Q: What does DFT-PBEsol give for K$_{2}$GeI$_{6}$ in I4/m?
A: The min. optical phonon freq. at Γ (imag. as negative) is 26.50 1/cm.

Q: What does PET-OMat-S (machine-learned potential) give for Fe$_{2}$Co$_{2}$Cu$_{5}$Au$_{3}$ in Cm?
A: The min. optical phonon freq. at Γ (imag. as negative) is 36.57 1/cm.

Q: What does PET-OMAD-S (machine-learned potential) give for Na$_{2}$ZnSnSSe$_{3}$ in Cm?
A: The min. optical phonon freq. at Γ (imag. as negative) is 65.91 1/cm.

Task: estimate the MACE-MPA-0 (machine-learned potential) result for Pb$_{2}$BeZnSe$_{4}$ in Pmmm.
Answer: min. optical phonon freq. at Γ (imag. as negative) -306.6 1/cm

Task: estimate the PET-OMat-S (machine-learned potential) result for Mg$_{4}$NiRhRu$_{2}$Sb$_{4}$ in I222.
Answer: min. optical phonon freq. at Γ (imag. as negative) 67.73 1/cm

Q: What does DFT-PBEsol give for TlVN$_{2}$ in Fd$\bar{3}$m?
A: The min. optical phonon freq. at Γ (imag. as negative) is -159.7 1/cm and the optical anisotropy Δn (n$_{e}$ − n$_{o}$) is 0.000.

Task: estimate the DFT (LDA) result for SnZn$_{3}$ in Pm$\bar{3}$m.
Answer: min. optical phonon freq. at Γ (imag. as negative) 32.02 1/cm

Q: What does Stillinger-Weber (force field) give for ordered Zn$_{0.5}$Hg$_{0.5}$Se$_{0.25}$Te$_{0.75}$ in P3m1?
A: The min. optical phonon freq. at Γ (imag. as negative) is 31.49 1/cm.

Task: estimate the DFT-PBEsol result for YAuO$_{2}$ in P6$_{3}$/mmc (uniaxial strain ε = -3% along [11$\bar{2}$0]).
Answer: min. optical phonon freq. at Γ (imag. as negative) 25.38 1/cm, average high-frequency dielectric constant 5.803 and zero-frequency electronic refractive index (directional average) 2.409

Task: estimate the MACE-MPA-0 (machine-learned potential) result for Sn$_{7}$Te in Fm$\bar{3}$m.
Answer: min. optical phonon freq. at Γ (imag. as negative) -32.89 1/cm

Task: estimate the PET-OMat-S (machine-learned potential) result for Mo$_{2}$CrN in P6$_{3}$/mmc.
Answer: min. optical phonon freq. at Γ (imag. as negative) -109.9 1/cm

Q: What does DFT-PBEsol give for a two-dimensional crystal of tantalum(IV) sulfide?
A: The min. optical phonon freq. at Γ (imag. as negative) is 227.1 1/cm.

Q: What does SevenNet-0 (machine-learned potential) give for HgCu$_{4}$S$_{5}$ in I$\bar{4}$?
A: The min. optical phonon freq. at Γ (imag. as negative) is 40.55 1/cm.

Q: What does DFT-PBEsol give for Pt9AuSn2 in P4/mmm?
A: The min. optical phonon freq. at Γ (imag. as negative) is 45.79 1/cm.

Task: estimate the DFT-r2SCAN result for ordered Zn$_{0.5}$Hg$_{0.5}$S$_{0.5}$Se$_{0.5}$ in P3m1 (under biaxial strain of -4.5% in the (10$\bar{1}$0) plane).
Answer: min. optical phonon freq. at Γ (imag. as negative) 26.28 1/cm

Task: estimate the rVV10 result for C$_{5}$H$_{4}$Br$_{2}$OS$_{2}$ in C2/c (at a pressure of 2 GPa).
Answer: min. optical phonon freq. at Γ (imag. as negative) 46.56 1/cm

In the lab, unstrained BaTiO3 (P4mm) shows an electronic permittivity of 5.4 and a refractive index of 2.365 (at 546 nm).
Q: What does DFT-PBEsol give for tetragonal perovskite BTO (uniaxial strain ε = -2.4% along [110])?
A: The min. optical phonon freq. at Γ (imag. as negative) is 92.01 1/cm, the average high-frequency dielectric constant is 6.149 and the zero-frequency electronic refractive index (directional average) is 2.480.

Task: estimate the PET-OMAD-S (machine-learned potential) result for LiAg$_{2}$VS$_{3}$Se in Cm.
Answer: min. optical phonon freq. at Γ (imag. as negative) 49.49 1/cm

Q: What does DFT-HSE06 give for Au$_{4}$SnSb in P4mm?
A: The min. optical phonon freq. at Γ (imag. as negative) is 28.82 1/cm.

Task: estimate the PET-OMat-S (machine-learned potential) result for Mg$_{6}$S$_{3}$SeTe$_{2}$ in Cm.
Answer: min. optical phonon freq. at Γ (imag. as negative) 38.83 1/cm

Q: What does PET-MAD-S 1.6 (machine-learned potential) give for magnesium boron nitride in P4/mmm?
A: The min. optical phonon freq. at Γ (imag. as negative) is 158.6 1/cm.

Q: What does DFT-HSE06 give for TiPo in P6$_{3}$/mmc?
A: The min. optical phonon freq. at Γ (imag. as negative) is 73.10 1/cm.

Task: estimate the DFT-PBEsol result for Y$_{2}$IrCo$_{3}$ in R$\bar{3}$m (remark: doubtful: it relaxed to a cell whose proportions differ from the given one's by over 8%).
Answer: min. optical phonon freq. at Γ (imag. as negative) 89.83 1/cm

Q: What does DFT-PBEsol give for Mn2IrRu2PtAl2 in P-4m2?
A: The min. optical phonon freq. at Γ (imag. as negative) is 98.71 1/cm.